BiSbTe3 (P2/m, #10), interstitial As atom, atomically ordered alloy by r2SCAN+rVV10 → nearest-neighbour distance dNN of As (neighbour: Te), charge +3 2.77 Å, nearest-neighbour distance dNN of As (neighbour: Te), charge -1 2.58 Å
ordered Mg0.75Cd0.25Te (P-43m, #215), interstitial As atom, atomically ordered alloy by HSE06 (remark: the guest may have taken a host atom's site) → nearest-neighbour distance dNN of As (neighbour: Te), charge +3 2.71 Å